First-principles data

Calculations on outward diffusion of Cl at the Al-terminated θ-CuAl2(001) surface (1.4 Cl atoms/nm², from its most stable site 2.15 to 5 Å deep to that up to 2.15 Å deep) with rev-vdW-DF2 + harmonic transition-state theory (remark: not checked against measurements; metastable, as a structure with a displaced host atom lies lower) yield a rate constant at 200 °C expressed as log₁₀(k/s⁻¹) of 5.9, a rate constant at 300 °C expressed as log₁₀(k/s⁻¹) of 7.1 and a rate constant at 400 °C expressed as log₁₀(k/s⁻¹) of 7.9.
Calculations on an O atom (bonded to 2 Ga and 1 Zn; 2.83 Å from the defect) at an O vacancy holding one H (charge -1; as H on metal; the missing O was bonded to 1 Ga and 3 Zn; nearest metals Zn at 1.8 Å, Zn at 1.9 Å, Zn at 1.9 Å, Ga at 2.3 Å and Zn at 3.2 Å) in gallium zinc oxide (amorphous, 1 Ga per 2 Zn) with LAK on r²SCAN geometries (remark: such values missed their lab check; a learned potential made the glass; metals trap two of the electrons, and in HSE06 such forms are almost never as stable as charge +1) yield a C_Q (e²qQ/h) of ¹⁷O of 4.63 MHz.
Calculations on an O atom (bonded to 2 Zr at 2.13 to 2.23 Å and 2 Hf at 2.16 to 2.23 Å; 2.8 Å from the defect's centre; 4.1 Å into the orthorhombic Hf0.5Zr0.5O2 from the electrode's outer plane that the polarization points towards) at interstitial F (2.5 Å into the orthorhombic Hf0.5Zr0.5O2 from the electrode's outer plane that the polarization points towards) in a stack of W(001)/orthorhombic Hf₀.₅Zr₀.₅O₂/W(001) stack with 6.0 extra O atoms per nm² with r²SCAN ΔSCF (remark: atoms' shifts narrowly missed their lab check; one small model of the interface; the stack has a lower, rebuilt form; includes a wider rearrangement of the stack) yield an O 1s core-level shift relative to the same atom in the defect-free structure of -0.41 eV.
Calculations on the point defect Crᵢ in Al₃GaP₄ (P-43m) (alloy with an ordered atomic arrangement) with r2SCAN yield a QTAIM charge of the Cr atom with the defect in the +2 charge state of 0.95 e, a QTAIM charge of the Cr atom with the defect in the +1 charge state of 0.78 e and a QTAIM charge of the Cr atom with the defect in the 0 charge state of 0.71 e.
Calculations on a free-standing 0.65 nm thick (0001) film of Os (P63/mmc) (3 atomic layers, with 7.7 Cl atoms/nm² adsorbed in an ordered layer on the top face, 300 K, current along [11-20]) with PBEsol + non-self-consistent spin-orbit coupling on rescaled r²SCAN geometries (remark: not checked against measurements; the adsorbed atoms are so close that they probably repel and overlap) yield a width-normalised Sharvin conductance GSh/W of 8.52 G₀/nm, an area-normalized ballistic conductance of 1.02 ×10¹⁵ S/m², a conductance per unit cross section relative to bulk in the ballistic limit of 0.906, a fraction of bulk conductivity at the same constant scattering time of 0.697 and a ballistic conductance ratio G/G_clean (same crystallographic direction) of 0.702.
With PBEsol on r²SCAN geometries, we obtain for the recoil ejection of HfBr from the surface of hydroxylated monoclinic HfO2(001), with 7.6 bridging OH per nm², then modified (OH replaced by Br: 5.7 per nm²) (kick along the outward normal to the group HfBr as a whole with ligands that it shared with its neighbours, which has 4 Hf-O, 1 Hf-Br and 1 Br-Hf bonds to the surface and whose Hf lies 2.67 Å below the highest atom, 1.06 nm² cell at 0 K) (remark: not checked against measurements) an energy cost of removing a neutral HfBr group with both fragment and surface held rigid of 18.66 eV.
Calculations on Al diffusion along the (10-12)[1-210] symmetric tilt grain boundary in hcp Ru with r2SCAN (remark: this method missed its lab check) yield a migration energy of the Al–vacancy pair on Ru sites along [1-210] of 2.21 eV, a migration energy of the Al–vacancy pair on Ru sites along [10-1-1] of 2.62 eV and a migration activation energy Em of interstitial(cy) Al parallel to [1-210] of 0.59 eV.
Calculations on TiCpCl adsorbed on Si/Ti-terminated Ti5Si3(0001) with RPBE//rev-vdW-DF2 (remark: the same calculation in rev-vdW-DF2 missed its lab check; the program warned about an electronic state) yield a formation energy w.r.t. Ti(s) + CH₄(g) + HCl(g) + H₂(g) of 3.26 eV.
Calculations on gaseous GaFI (name: fluoroiodogallium) with binary-encounter-Bethe (BEB) theory on G0W0 levels//ωB97X-D3(BJ) (remark: not checked against measurements) yield a total electron impact ionisation cross-section at 10 eV of 0.0791 Å², a total electron impact ionisation cross-section at 12 eV of 0.826 Å², a total electron impact ionisation cross-section at 15 eV of 2.26 Å², a total electron impact ionisation cross-section at 20 eV of 4.44 Å², a total electron impact ionisation cross-section at 30 eV of 7.11 Å² and a total electron impact ionisation cross-section at 50 eV of 9.06 Å².
Calculations on the reaction cyclo[CH2CH2CHCHCH]* → CpH* + H* on Si-terminated ZrSi2(021) (axes c < a < b) with RPBE//rev-vdW-DF2 (remark: not checked against measurements) yield a reaction energy with each species adsorbed separately of 0.08 eV.
With RPBE, we obtain for isolated W_ad on Cu(111) (biaxial tension, ε = 1.5%) (remark: the same calculation in r2SCAN+rVV10 missed its lab check on metal adatoms) an adatom adsorption energy E_ads (gas-phase atom as zero, negative if bound) of -2.624 eV.
With r²SCAN+rVV10 with HSE06 band edges, we obtain for the point defect Sn_As in Al₂AsSb (P-4m2) (alloy with an ordered atomic arrangement) (remark: this method missed its lab check) a lowest value of q among the stable charge states of -1 e.
Calculations on interstitial H near the interface of ZrO2/SiO2 on Si(001) (0.7 Å into the amorphous SiO2 from interface 2, the first interface of SiO2 with ZrO2, bonded to 1 O at charge +1, bonded to 1 Zr at charge -1, Fermi level at the VBM of Si, against H2 molecules) with r2SCAN (remark: one site in one model; the H stays a proton, with its electrons on the stack's own atoms; not checked against measurements) yield an E_form(q = 0) of 2.07 eV.
With r2SCAN, we obtain for a freestanding NW (wire axis ∥ [100], D = 2.04 nm) of Si₂W (I4/mmm) (78-atom W₂₆Si₅₂ repeat unit) (remark: magnetic here, unlike the bulk, perhaps spuriously) an average change in bond distances from the unrelaxed bulk cut to the optimized geometry of -0.5 % and a max. NW cross-sectional width (nucleus to nucleus) of 19.7 Å.
With optB88-vdW on rev-vdW-DF2 geometries, we obtain for an ordered monolayer of the thiol C11H22S (R-SH → RS* + ½ H2, R = undec-10-enyl) on bare Al(111) surface (4.15 molecules/nm², 2 per cell) (remark: this kind of calculation missed its lab check; such changes were mostly too negative; noisy by about 0.05 eV; a thicker slab binds a little more weakly) a work function change upon coating of -0.47 eV.
Calculations on a surface Ir atom (bonded to 9 Ir, and to O of the adsorbate; level with the adsorbate-free surface's top heavy atom; one of 3 alike) beside intact adsorbed Ir(acac)3 on clean Ir(111) surface (adsorbate coverage of 0.63 per nm²) with PBEsol ΔSCF on r²SCAN+rVV10 geometries (remark: its lab check passed, but had no case like this) yield an Ir 4f7/2 BE (vs. EF, one-point calibration to experiment) of 60.72 eV and an Ir 4f7/2 relative binding energy (substrate line set to zero) of -0.08 eV.
Calculations on a perovskite SrZrO₃ supercell of 8 formula units with 1 Zr replaced by Sc and another 1 by Ta (lowest-energy arrangement identified, zero stress, space group P-1) with HSE06 on r²SCAN+rVV10 geometries (remark: not checked against measurements) yield a computed energy band gap of 4.92 eV.
With LAK on r²SCAN geometries, we obtain for an O atom (bonded to 2 In and 1 Ga; to 3 In and 1 Ga without the defect; 2.69 Å from the defect) at an O vacancy holding one H (charge -1; as H on metal; the missing O was bonded to 2 In and 1 Ga; nearest metals Ga at 1.6 Å, In at 1.6 Å, In at 2.8 Å, Ga at 3.2 Å and Zn at 3.5 Å) in amorphous In-Ga-Zn oxide (In:Ga:Zn = 2:1:2) (remark: such values missed their lab check; a learned potential made the glass; it may ionize in a larger cell; metals trap two of the electrons, and in HSE06 such forms are almost never as stable as charge +1) a C_Q (e²qQ/h) of ¹⁷O of 3.80 MHz.
Calculations on Re on Si's site in diamond cubic Si (Fd-3m) with r²SCAN with HSE06 band edges (remark: unreliable, as a larger cell changes the relaxation energy greatly) yield a lattice relaxation energy for electron capture by the 0 charge state of 0.14 eV.
Calculations on the reaction Si-O + H2 → Si-H + H-O of one molecule with one Si-O bond in ZrSiO₄ in the amorphous state (at a 1.67 Å scissile bond chosen as representative, where the attacked silicon has 4 O ligands and the leaving oxygen binds 1 Si and 2 Zr at 126° and 129° to the bond) with transition-state theory on r²SCAN+rVV10 (remark: not checked against measurements; a learned potential made the glass; includes the molecule's move from another atom, where it may react more easily; no tunnelling or back reaction) yield a common logarithm of the preexponential factor A in s⁻¹ (T = 25 °C, zero-point contribution included) of 12.7, a common logarithm of the preexponential factor A in s⁻¹ (T = 400 °C, zero-point contribution included) of 12.6 and a common logarithm of the preexponential factor A in s⁻¹ (T = 900 °C, zero-point contribution included) of 12.5.
Calculations on wet-chemical oxidation of the Si-Si bond in the silicon model cluster SiH₃-SiH₃ by aqueous Cl₂ (microsolvated by 3 additional waters, 1 mol/L etchant, concerted oxidation) with PBE0-D3(BJ)/SMD//B3LYP-D4 (remark: this method missed its lab check) yield a Gibbs free energy of activation ΔG‡ at 25 °C for the greatest climb from the reactants or any previously reached minimum of 83.6 kJ mol⁻¹ and a log10 of the Eyring rate constant per bond (s⁻¹) at 25 °C and 1 M etchant of -1.9.
Calculations on an In atom (with a share of the trapped electrons; neighbours O at 2.09, 2.12, 2.18 and 2.25 Å; nearest metal In at 2.94 Å; 1.93 Å from the defect) at an O vacancy with one H 2.8 Å away (charge -1; as H on metal; the missing O was bonded to 3 In; the metals nearest to the vacant site are In at 1.5 Å, In at 1.9 Å, In at 2.3 Å, In at 2.8 Å and In at 3.4 Å) in indium zinc oxide (amorphous, 5 In per 1 Zn) with r2SCAN (remark: such values missed their lab check, which had only other elements; a learned potential made the glass; metals trap two of the electrons, and in HSE06 such forms are almost never as stable as charge +1; the sign means little, as η is near 1) yield a C_Q(¹¹⁵In) of -179 MHz and a η (EFG) of 0.94.
With r2SCAN, we obtain for an O atom (bonded to 3 In and 1 Ga; 3.48 Å from the defect) at an O vacancy (charge 0; the missing O was bonded to 2 In and 1 Zn; nearest metals In at 2.0 Å, Zn at 2.3 Å, In at 2.6 Å, Zn at 2.6 Å and In at 3.0 Å) in a-In–Ga–Zn–O with cation ratio In:Ga:Zn = 2:1:3 (remark: such values missed their lab check; a learned potential made the glass; it may ionize in a larger cell) a C_Q (e²qQ/h) of ¹⁷O of 2.07 MHz and a η (EFG) of 0.85.
Calculations on an In vacancy near the interface of HfO₂ on an In-terminated InAs(001) surface (HfO₂ on the lower cation-terminated (001) side of InAs, interface 2, site 0.2 Å into the InAs with a coordination shell of 2 As and 3 O) with TASK (remark: one site in one model; one charge is only metastable; includes a wider rearrangement of the stack; the carrier is trapped on other atoms nearby; the defect moves or rebonds away from this site; not converged with the cell's size; the same calculation in HSE06 missed its lab check) yield an Et − Ev (+1/0), InAs of 1.07 eV and an Et − Ev (0/-1), InAs of -0.33 eV.
With r2SCAN, we obtain for an O atom (bonded to 3 In; 2.05 Å from the defect) at interstitial H (charge -1; as a hydroxyl; nearest metals In at 2.5 Å, In at 2.6 Å, In at 2.7 Å, In at 2.9 Å and In at 3.0 Å) in In₂O₃ in the amorphous state (remark: such values missed their lab check; a learned potential made the glass; it may ionize in a larger cell; metals trap two of the electrons, and in HSE06 such forms are almost never as stable as charge +1) a C_Q (e²qQ/h) of ¹⁷O of 3.38 MHz and a η (EFG) of 0.25.
Calculations on H_i near the a-HfO₂/1L-WS₂ interface (0.4 Å into the monolayer WS2 from interface 1, bonded to 1 O at charge +1, bonded to 1 Hf at charge -1, Fermi level at the VBM of monolayer WS2, against H2 molecules) with r²SCAN+rVV10 (remark: one site in one model; its depth differs with its charge; not checked against measurements) yield an E_form(q = -1) of 2.02 eV.
With HSE06 at r²SCAN's lattice, we obtain for the N_P–Si_Ga complex in zinc-blende GaP (charge -1, Cs symmetry, local vibrational mode: the highest of 8, shared by the defect's N and Si) a harmonic wavenumber for a supercell of 64 lattice sites with single-k-point sampling of 829 cm^-1.
With unimolecular rate theory on r²SCAN-D4//PBE0-D3(BJ), we obtain for gaseous Al(CH3CH(CH2)CH3)2(Me-amd) (10 Pa in 100 Pa of N2, Me-amd: N,N'-dimethylacetamidinate) (remark: the same calculation in ωB97M-V missed its lab check on main-group rates; faster routes may be missing) a log10 of the total unimolecular decomposition rate constant in s⁻¹ at 400 °C, one-step channels of -1.4.
Calculations on an O atom (bonded to 1 In and 3 Zn; 2.84 Å from the defect) at interstitial H (charge -1; as a hydroxyl; nearest metals In at 2.4 Å, In at 2.7 Å, In at 2.7 Å, In at 2.8 Å and Zn at 2.8 Å) in indium zinc oxide (amorphous, 2 In per 1 Zn) with r2SCAN (remark: such values missed their lab check; a learned potential made the glass; the structure isn't a minimum in HSE06; it may ionize in a larger cell; metals trap two of the electrons, and in HSE06 such forms are almost never as stable as charge +1) yield a C_Q (e²qQ/h) of ¹⁷O of -1.88 MHz and a η (EFG) of 0.63.
Calculations on a surface W atom (bonded to 10 W, and to N of the adsorbate; 0.1 Å above the adsorbate-free surface's top heavy atom; one of 2 alike) beside the adsorbed product of the step NH3 → NH2* + H* (NH3 dissociates at a bond to H) on clean W(110) surface (adsorbate coverage of 0.88 per nm²) with PBEsol ΔSCF on r²SCAN+rVV10 geometries (remark: its lab check passed, but had no case like this; the product may have lower forms) yield a W 4f7/2 BE (vs. EF, one-point calibration to experiment) of 31.31 eV and a W 4f7/2 relative binding energy (substrate line set to zero) of -0.08 eV.
With RPBE//rev-vdW-DF2, we obtain for the reaction Ni(CH2CHCH2)(Cp)* → Ni(cyclo[CCHCHCHCH])(CH2CHCH2)* + H* on Al/Ni-terminated NiAl(110) precovered with 2.1 CH3CH(CH2)CH3 per nm² (0.94 nm² of surface per periodic cell) a saddle-point energy with respect to the gaseous reactant of 2.12 eV and a change in transition-state energy from the clean surface, with both energies relative to the gas of 0.62 eV.
With rev-vdW-DF2 with spin-orbit coupling, we obtain for a parallel bilayer of CaI2 in AbC AbC stacking (sites lettered from the bottom, anions in capitals) (remark: not checked against measurements) a computed energy band gap of 3.34 eV.